First-principles data

r2SCAN+rVV10 on r2SCAN geometries predicts that one impact of a neutral 15 eV Ar atom on reconstructed bare β-Si3N4(0001) (incident along the normal, aimed at a point 0.1 Å from the highest Si atom, on a line that passes 0.10 Å from Si 0.6 Å below the top and 1.66 Å from N at the top, slab at 0 K, at the moment of the greatest force on the projectile) (remark: not checked against measurements; one trajectory, not a mean) has an E_pot relative to the resting slab plus the isolated projectile of 9.00 eV.